Calculated properties

β-Ga2O3 (C2/m), S on O's site next to Zn on Ga's site, charge +3, at a 6-fold site of Ga and a 4-fold site of O, C1 but nearly Cs symmetry / RPBE at r²SCAN's lattice / ⟨d(S–O)⟩ over 2 O neighbors of the defect S 1.597 Å